| formula | space group | case | method | remark | result |
|---|---|---|---|---|---|
| cubic CaF$_{3}$Rb | Pm$\bar{3}$m | neutral Rb vacancy, simulation box of 40 atoms | GGA-PBEsol | - | total spin magnetic moment of the cell 0.997 Bohr magnetons |
| monoclinic ordered Ga$_{0.6}$Al$_{0.4}$Sb | Cm | neutral Sb vacancy (site 4 of 5), simulation box of 30 atoms | GGA-PBE | doubtful | total spin magnetic moment of the cell 0.437 Bohr magnetons; maximum local spin moment 0.059 Bohr magnetons |
| cubic perovskite F$_{3}$KNi | Pm$\bar{3}$m | O incorporated on the F sublattice, 16.7% O-doped | r²SCAN | not the ground state | total spin magnetic moment of the cell 4.999 Bohr magnetons; maximum local spin moment 1.948 Bohr magnetons |
| trigonal ordered InAs$_{0.5}$Sb$_{0.5}$ | P3m1 | neutral Sb antisite on the In site (next to 1 As and 3 Sb), simulation box of 36 atoms | r²SCAN | doubtful | total spin magnetic moment of the cell 0.487 Bohr magnetons; maximum local spin moment 0.073 Bohr magnetons |
| orthorhombic As$_{2}$In$_{4}$PSb | Pmm2 | neutral Sb vacancy, simulation box of 32 atoms | GGA-PBEsol | doubtful | total spin magnetic moment of the cell 0.918 Bohr magnetons |
| triclinic AlGa$_{3}$In$_{2}$P$_{6}$ | P1 | neutral In vacancy (site 1 of 2), simulation box of 24 atoms | PBE+D3 | doubtful | total spin magnetic moment of the cell 0.441 Bohr magnetons; maximum local spin moment 0.318 Bohr magnetons |
| rhombohedral AlO$_{3}$Sc | R3c | neutral Al vacancy, simulation box of 40 atoms | GGA-PBEsol | - | total spin magnetic moment of the cell 3 Bohr magnetons; maximum local spin moment 0.350 Bohr magnetons |
| CdZnO2 | P3m1 | N substituting for O (site 2 of 8), 12.5% N | HSE06 | doubtful | total spin magnetic moment of the cell 0.362 Bohr magnetons; maximum local spin moment 0.244 Bohr magnetons |
| tetragonal ordered Hf$_{0.5}$Zr$_{0.5}$O$_{2}$ | P$\bar{4}$m2 | neutral Zr vacancy, simulation box of 24 atoms | GGA-PBE | - | total spin magnetic moment of the cell 4 Bohr magnetons; maximum local spin moment 0.574 Bohr magnetons |
| tetragonal Na$_{3}$O$_{4}$V | I$\bar{4}$2m | neutral vanadium vacancy, simulation box of 32 atoms | r²SCAN | - | total spin magnetic moment of the cell 1 Bohr magnetons; maximum local spin moment 0.191 Bohr magnetons |
| VSe2 | P-3m1 | Cl substituting for Se, under +1.5% of biaxial strain in the (0001) plane, 1 in 16 | LDA | doubtful | total spin magnetic moment of the cell 1.474 Bohr magnetons |
| trigonal AlGaN$_{3}$Sc | P3m1 | Cd incorporated on the Ga sublattice (site 2 of 2), 1 out of 6 | LDA | doubtful | total spin magnetic moment of the cell 0.000 Bohr magnetons; maximum local spin moment 0.000 Bohr magnetons |